Computed values

Formula; Symmetry; System; Functional; Remark; Result
indium zinc oxide (amorphous, 1 In per 2 Zn); -; "O atom (bonded to 3 In and 1 Zn; to 2 In and 2 Zn without the defect; 1.91 Å from the defect) at an O vacancy holding one H (charge +1; as H on metal; the missing O was bonded to 1 In and 3 Zn; nearest metals Zn at 1.7 Å, In at 1.9 Å, Zn at 2.2 Å, Zn at 2.7 Å and In at 3.3 Å)"; LAK on r2SCAN geometries; "such values missed their lab check; a learned potential made the glass"; ¹⁷O quadrupole coupling C_Q (eQV_zz/h) 2.67 MHz
amorphous In-Ga-Zn-O (In:Ga:Zn = 1:3:2); -; "O atom (bonded to 3 Ga; 3.52 Å from the defect) at interstitial H (charge +1; as a hydroxyl; nearest metals Ga at 2.3 Å, Ga at 2.4 Å, Zn at 2.5 Å, Zn at 2.9 Å and Ga at 3.1 Å)"; DFT (r2SCAN); "such values missed their lab check; a learned potential made the glass; includes a lasting rearrangement of the glass; the sign means little, as η is near 1"; "¹⁷O quadrupole coupling C_Q (eQV_zz/h) 4.17 MHz; EFG asymmetry parameter η 0.97"
GeSe with an amorphous structure; -; reaction Ge-Ge + NH3 → Ge-NH2 + H-Ge of one molecule with one Ge-Ge bond, one bond chosen as typical (2.6 Å), attacked Ge coordinated by 3 Se and 1 Ge, leaving Ge by 2 Se and 1 Ge, angles to the bond 94°, 103°; transition-state theory on r2SCAN+rVV10; "not checked against measurements; a learned potential made the glass; other bonds change too; may be several orders of magnitude too high; includes the molecule's move from another atom, where it may react more easily; the attacked bond doesn't fully break; no tunnelling or back reaction"; common logarithm of the rate constant in s⁻¹ at T = 25 °C, given a molecule neighboring the bond -16.5
substitutional F on the O site in amorphous In-Ga-O (In:Ga = 1:2); -; O site, d(O–Ga) = 1.90, 1.90, 1.97 Å and d(O–In) = 2.54 Å in the defect-free cell; HISS; "a learned potential made the glass; not checked against measurements; one site in one model"; Fermi level, counted upwards from the conduction band minimum, at which the ion takes two electrons and parts into a neutral O vacancy and a distant ion (charge +1) 0.15 eV
W(110) with 0.9 I/nm² on the terrace; -; etch step *W + *I → WI(g) (the W is an adatom, and takes I from the terrace), surface area of 1.13 nm² per cell; transition-state theory on rev-vdW-DF2//r2SCAN+rVV10; "not checked against measurements; a higher saddle may lie on the way; the products lie above the transition state; the saddle may be that of another motion"; "lg(k/s⁻¹) for passage over the barrier at 25 °C 1.1; lg(k/s⁻¹) for passage over the barrier at 250 °C 6.0; lg(k/s⁻¹) for passage over the barrier at 600 °C 8.6"
wurtzite GaN; P63mc; Mn on Ga's site next to Sc on Ga's site, charge -1, spin 5/2, about Cs symmetry, nucleus: N with 3 Ga at 1.90 to 1.91 Å and 1 Mn at 2.07 Å, 2.07 Å from the atom with the most spin; PBEsol on HSE06 geometries; -; "isotropic hyperfine parameter A_iso of ¹⁴N 1.42 MHz; ¹⁴N dipolar HFCC A_dip (A∥ = A_iso + 2A_dip) 0.37 MHz; ¹⁴N nuclear quadrupole coupling constant -1.32 MHz; spin-up minus spin-down electron count in the atom's Voronoi cell 0.089 electrons"
OsAl; Pm-3m, No. 221; point defect Sb(Al); optB86b-vdW on r2SCAN geometries; not checked against measurements; heat of solution of antimony (references: bulk Sb and bulk Al) 1.90 eV
(2×1)-reconstructed Si(100) surface with each dimer atom capped by one F; -; "Hf atom (in C9H17HfN2; bonded to 2 N and 5 C, and to F of the surface) of reacted HfCp(NMe2)3 (split into C9H17FHfN2 (with F from the slab, with no bond to the surface) and C2H6N (on Si)), areal coverage of 0.85 per square nanometer"; PBEsol ΔSCF on r2SCAN+rVV10 geometries; "its lab check passed, but had no case like this; its calibration, in a metal, may not carry over; other products may be lower; less sure for a transition metal in a compound"; Hf 4f7/2 binding energy (referenced to the vacuum level of the adsorbate-free surface, calibrated to one measured line) 21.18 eV